With PBEsol, we obtain for a Cu_i^{0} center in trigonal InGa5PAs5 (P3m1, #156) (36 atoms per supercell, pure elements as reference) (remark: doubtful) a defect formation energy of 1.61 eV.
Calculations on an As_Ge center (site 3 of 4) in monoclinic Si2CGe (Cm, #8) (site fraction 1/8) with PBE yield a density of states within about 0.4 eV of the Fermi level of 0.145 states/eV per atom.
With HSE06@PBE, we obtain for a free-standing 2D crystal of monoclinic ordered W0.5Mo0.5STe (Cm, #8) (layer number N = 1) an electron affinity of 3.44 eV.
With RPBE, we obtain for a neutral O vacancy (site 11 of 12) in ScAlGa6O12 (P1) (40-atom cell) a theoretical widest gap near the Fermi level of 1.962 eV and a theoretical gap between filled and empty levels of 1.962 eV.
Calculations on the tetragonal Ag2CuIn (100) surface (I-4m2, #119) (6.1-Å-thick slab) with PBEsol yield a mean distance to the nearest neighbour of 2.762 Å, a distance between the film's outermost nuclei of 4.385 Å and a shortest distance between two atoms of 2.699 Å.
Calculations on a (010) surface slab of ordered Hf0.5Zr0.5O2 (about 10 Å thick, orientation given in the ordered crystal's axes, with selenium in place of the outermost oxygen) with PBEsol yield an ionization potential of 6.48 eV.
With PBEsol, we obtain for the zinc blende Si0.5Ge0.5 (110) surface (3.9 Å film with H-terminated surfaces) an ionization potential of 4.97 eV.
With PET-OMat-S (machine-learned potential), we obtain for the TiAl3-type VPt3 (100) surface (3.8-Å-thick slab) a surface energy of 2.05 J/m².
Calculations on the (010) surface of Ta2O5 (Cmmm) (13.1 Å film) with PBE yield an electron affinity of 4.61 eV. Experimentally, Ta2O5 (phase not stated) has an electron affinity of 3.3 eV.
With PBE, we obtain for the trigonal TiCrSe2 (11-20) surface (P-3m1, #164) (3.6-Å-thick slab) a net moment of 0.97 μB per atom.
Calculations on the tetragonal Bi2O2Se (101) surface (I4/mmm, #139) (11.1-Å-thick slab) with PBEsol yield a mean distance to the nearest neighbour of 2.359 Å, a distance between the film's outermost nuclei of 9.621 Å and a shortest distance between two atoms of 2.163 Å.
With PBEsol, we obtain for Ti3Ta2NbC6 (C2/m) a density of states within about 0.4 eV of the Fermi level of 0.314 states/eV per atom.
Calculations on PbZrTe3 (R3m) with LDA yield a density of states within about 0.4 eV of the Fermi level of 0.358 states/eV per atom.
Calculations on the rhombohedral VNbC2 (10-10) surface (R-3m, #166) (4.4-Å-thick slab) with PBEsol (remark: doubtful: it includes the strain energy of another functional's geometry) yield a surface energy of 3.84 J/m².
With r2SCAN, we obtain for a Hf_Ga center in cubic ordered In0.75Ga0.25Sb (P-43m, #215) (site fraction 1/4) (remark: doubtful) a net spin moment of the cell of 0.926 μB.
Calculations on orthorhombic In2PBr (Pmn21, #31) with PBEsol (remark: doubtful) yield a static permittivity of 24.3.
Calculations on rhombohedral Y3Sc4N7 (R3m, #160) with PBE (remark: doubtful: it includes the strain energy of another functional's geometry) yield an energy of formation of -1.79 eV per atom.
With PBE, we obtain for a free-standing 2D crystal of Bi3SbTe6 an ionization potential of 5.32 eV.
With PBEsol, we obtain for the tetragonal TaP (110) surface (I41md, #109) (5.9-Å-thick slab) a mean distance to the nearest neighbour of 2.454 Å, a distance between the film's outermost nuclei of 4.860 Å and a shortest distance between two atoms of 2.352 Å.
Calculations on orthorhombic AlB2N2P (Imm2, #44) with PET-MAD-S 1.6 (machine-learned potential) yield a volume of 12.8 Å³ per atom.
Calculations on a Si_Ga center in rhombohedral ordered Ga0.5In1.5O3 (R3, #146) (site fraction 1/4) with PBEsol yield a lattice constant a of 5.386 Å, a lattice constant c of 14.20 Å, a mean distance from the doped site to its 6 nearest neighbours of 1.850 Å and a change in volume per atom of -0.443 %.
With PET-OMat-S (machine-learned potential), we obtain for cubic YPb3 (Pm-3m, #221) an energy of formation of -0.30 eV per atom. In experiments on it, the formation enthalpy is -112.1 kJ/mol (direct isoperibol calorimetry).
Calculations on a free-standing 2D crystal of monoclinic GaTe (C2/m, #12) (layer number N = 1) with HSE06@PBE (remark: doubtful: the k-mesh, or the interpolation on it, may be too coarse) yield an electron affinity of 3.46 eV.
Calculations on the monoclinic GeSi2N4 (010) surface (P21/m, #11) (6.0-Å-thick slab) with HSE06@PBE yield a theoretical smallest direct gap of 2.962 eV.
Calculations on the cristobalite-type BAsO4 (100) surface (4.6-Å-thick slab) with r2SCAN yield a surface energy of 1.66 J/m².
Calculations on trigonal ordered MoSe1.75Te0.25 (P3m1, #156) with vdW-DF-C09 yield a theoretical widest gap near the Fermi level of 0.497 eV and a theoretical gap between filled and empty levels of 0.497 eV.
Calculations on W2Se3Te (P21/m) with r2SCAN+rVV10 (remark: doubtful: it includes the strain energy of another functional's geometry) yield an energy of formation of -0.44 eV per atom.
Calculations on cubic ordered Sn0.625Si0.375 (P-43m, #215) with PET-OMat-S (machine-learned potential) yield a shear modulus (Hill average) of 30.52 GPa, a Young's modulus (Hill average) of 75.02 GPa, a highest zone-centre vibration of the computed cell of 316.8 cm⁻¹ and an energy of mixing from Si and Sn in the Fd-3m structure of 145.4 meV/atom.
Calculations on the (10-10) surface of delta′-NbN (P63/mmc) (12.8 Å film) with LDA yield a theoretical band gap of 0.00 eV. When bulk NbN (phase not stated) is measured, the band gap is 0 eV (a metal, no gap).
With r2SCAN+SOC, we obtain for the fcc Th (110) surface (8.8-Å-thick slab) a density of states within about 0.2 eV of the Fermi level of 1.406 states/eV per atom.
With PBEsol, we obtain for the tetragonal CoPd2Ni2 (110) surface (I4mm, #107) (5.6-Å-thick slab) a density of states within about 0.2 eV of the Fermi level of 1.569 states/eV per atom, a spin polarisation near the Fermi level of -75.20 % and a largest spin moment on one atom of 2.043 μB.
With PBE+D3, we obtain for the wurtzite ZnO (10-10) surface (5.7-Å-thick slab) (remark: doubtful: it includes the strain energy of another functional's geometry) a surface energy of 1.07 J/m².